We ran r2SCAN+SOC on the (110) face of AgInSn2 [P4/mmm, No. 123] (9.3 Å thick film) and found that its computed band gap is 0.00 eV.
When the (100) face of NaCaClBr2 [Cmcm, No. 63] (4.1 Å thick film) is calculated with DFT (r2SCAN), the computed band gap is 4.71 eV.
We ran r2SCAN+D3(BJ) on ZrTa2NbN4 [P-6m2] and found that its computed band gap is 0.00 eV.
We ran DFT (r2SCAN) on Hg2Zn2S2TeSe [Cm] and found that its computed band gap is 0.18 eV.
When VMoS3Se [Cm, No. 8] is calculated with DFT (PBEsol), the computed band gap is 0.00 eV.
When Sr3Mg2 [P4/mmm, No. 123] is calculated with AM05, the computed band gap is 0.00 eV.
We ran r2SCAN+rVV10 on Rh4CuNiAl6 [C2/m, No. 12] and found that its computed band gap is 0.00 eV.
We ran HISS on the (11-20) surface of Ga2Al2BAs5 [R3m] (3.9 Å film) and found that its computed band gap is 2.49 eV.